First-principles data

## F6 Fe1 Pa1 [Immm]
r2SCAN+U results
electron effective mass for density of states calculations: 8.9 m_0
effective density of states in the conduction band at 300 K: 6.7e+20 cm⁻³
spacing of the two lowest conduction bands in the spin channel of the CBM: 0.01 eV
energy separation to the opposite-spin conduction band minimum: 0.04 eV
m_dh*: 33 m_0
effective density of states in the valence band at 300 K: 4.8e+21 cm⁻³

## Co(VO)2(PO4)2 [P21/c]
r2SCAN+U results
electron effective mass for density of states calculations: 16 m_0
effective density of states in the conduction band at 300 K: 1.6e+21 cm⁻³
spacing of the two lowest conduction bands in the spin channel of the CBM: 0.00 eV
hole effective mass m_p*: 17 m_0
m_dh*: 11 m_0
effective density of states in the valence band at 300 K: 9.5e+20 cm⁻³

## Nd1 Rb1 S1 Se1 [R3m]
r2SCAN+rVV10 results
electron effective mass for density of states calculations: 1.4 m_0
effective density of states in the conduction band at 300 K: 4e+19 cm⁻³
energy of the next conduction band above the lowest one: 2.35 eV
hole effective mass m_p*: 0.85 m_0
m_dh*: 1.7 m_0
effective density of states in the valence band at 300 K: 5.4e+19 cm⁻³

## CH6N6O5 [P-1]
r2SCAN+rVV10 results
electron effective mass for density of states calculations: 18 m_0
effective density of states in the conduction band at 300 K: 1.9e+21 cm⁻³
energy of the next conduction band above the lowest one: 0.15 eV
hole effective mass m_p*: 13 m_0
m_dh*: 13 m_0
effective density of states in the valence band at 300 K: 1.2e+21 cm⁻³

## Cs1 S2 Se1 Sn1 [P-1]
r2SCAN+rVV10 results
electron effective mass for density of states calculations: 0.93 m_0
effective density of states in the conduction band at 300 K: 2.2e+19 cm⁻³
energy of the next conduction band above the lowest one: 0.56 eV
hole effective mass m_p*: 2.6 m_0
m_dh*: 3.0 m_0
effective density of states in the valence band at 300 K: 1.3e+20 cm⁻³

## ordered Zr0.5Ti0.5IrAs [Pm]
r2SCAN results
electron effective mass for density of states calculations: 0.19 m_0
effective density of states in the conduction band at 300 K: 2.1e+18 cm⁻³
energy of the next conduction band above the lowest one: 0.47 eV
hole effective mass m_p*: 0.65 m_0
m_dh*: 2.1 m_0
effective density of states in the valence band at 300 K: 7.7e+19 cm⁻³

## silicon(IV) oxide (SiO2) [Pna21]
r2SCAN results
electron effective mass for density of states calculations: 0.55 m_0
effective density of states in the conduction band at 300 K: 1e+19 cm⁻³
energy of the next conduction band above the lowest one: 2.79 eV
hole effective mass m_p*: 3.0 m_0
m_dh*: 9.7 m_0
effective density of states in the valence band at 300 K: 7.6e+20 cm⁻³

## Bi2 Cu2 O4 S2 Zr1 [I4/mmm]
r2SCAN results
electron effective mass for density of states calculations: 0.31 m_0
effective density of states in the conduction band at 300 K: 4.3e+18 cm⁻³
energy of the next conduction band above the lowest one: 0.85 eV
hole effective mass m_p*: 1.0 m_0
m_dh*: 3.1 m_0
effective density of states in the valence band at 300 K: 1.4e+20 cm⁻³

## Cr2Se3S [P3m1]
r2SCAN+rVV10 results
electron effective mass for density of states calculations: 5.8 m_0
effective density of states in the conduction band at 300 K: 3.5e+20 cm⁻³
spacing of the two lowest conduction bands in the spin channel of the CBM: 0.00 eV
hole effective mass m_p*: 2.7 m_0
m_dh*: 7.3 m_0
effective density of states in the valence band at 300 K: 4.9e+20 cm⁻³

## Cl3 H1 K4 [Cmmm]
r2SCAN+rVV10 results
electron effective mass for density of states calculations: 1.5 m_0
effective density of states in the conduction band at 300 K: 4.5e+19 cm⁻³
energy of the next conduction band above the lowest one: 0.63 eV
hole effective mass m_p*: 7.3 m_0
m_dh*: 11 m_0
effective density of states in the valence band at 300 K: 8.6e+20 cm⁻³

## MgI2·2H2O [C2/m]
r2SCAN+rVV10 results
electron effective mass for density of states calculations: 0.31 m_0
effective density of states in the conduction band at 300 K: 4.3e+18 cm⁻³
energy of the next conduction band above the lowest one: 0.77 eV
hole effective mass m_p*: 1.3 m_0
m_dh*: 2.7 m_0
effective density of states in the valence band at 300 K: 1.1e+20 cm⁻³

## Ba3 S6 Tl1 U1 [R-3c]
r2SCAN+rVV10 results
electron effective mass for density of states calculations: 9.4 m_0
effective density of states in the conduction band at 300 K: 7.3e+20 cm⁻³
spacing of the two lowest conduction bands in the spin channel of the CBM: 0.00 eV
hole effective mass m_p*: 3.0 m_0
m_dh*: 4.7 m_0
effective density of states in the valence band at 300 K: 2.5e+20 cm⁻³

## H2 O6 P2 Rb1 V1 [Cmc21]
r2SCAN+U results
electron effective mass for density of states calculations: 7.0 m_0
effective density of states in the conduction band at 300 K: 4.7e+20 cm⁻³
spacing of the two lowest conduction bands in the spin channel of the CBM: 0.00 eV
energy separation to the opposite-spin conduction band minimum: 1.28 eV
hole effective mass m_p*: 3.4 m_0
m_dh*: 3.6 m_0

## Cs2NaRhI6 [Fm-3m]
r2SCAN+rVV10 results
electron effective mass for density of states calculations: 0.89 m_0
effective density of states in the conduction band at 300 K: 2.1e+19 cm⁻³
energy of the next conduction band above the lowest one: 0.97 eV
hole effective mass m_p*: 1.2 m_0
m_dh*: 4.5 m_0
effective density of states in the valence band at 300 K: 2.4e+20 cm⁻³

## (NH4)2Nd2(CO3)(C2O4)3·2H2O [P-1]
r2SCAN+rVV10 results
electron effective mass for density of states calculations: 8.5 m_0
effective density of states in the conduction band at 300 K: 6.3e+20 cm⁻³
energy of the next conduction band above the lowest one: 0.08 eV
hole effective mass m_p*: 4.2 m_0
m_dh*: 6.0 m_0
effective density of states in the valence band at 300 K: 3.7e+20 cm⁻³

## Cl8 Pb1 Rb3 Tl3 [R-3m]
r2SCAN+rVV10 results
electron effective mass for density of states calculations: 0.60 m_0
effective density of states in the conduction band at 300 K: 1.2e+19 cm⁻³
energy of the next conduction band above the lowest one: 0.51 eV
hole effective mass m_p*: 10 m_0
m_dh*: 17 m_0
effective density of states in the valence band at 300 K: 1.8e+21 cm⁻³